PBEsol on r²SCAN geometries gives Ru on Zr's site in amorphous Zr41Si11N48 (mean over sites) (remark: not checked against measurements; a learned potential made the glass; some hops don't start from their lowest state; some hops end in hardly any well; sites were chosen for an easy hop of the host's atom) a hopping barrier to a neighbouring vacant Zr site of 1.42 eV. RPBE on r²SCAN geometries predicts that Zr-site Cu in amorphous Zr₆₁Ni₃₉ (average over sites) (remark: not checked against measurements; a learned potential made the glass; only 1 site gave a value; sites were chosen for an easy hop of the host's atom) has a hopping barrier to a neighbouring vacant Zr site of 0.76 eV.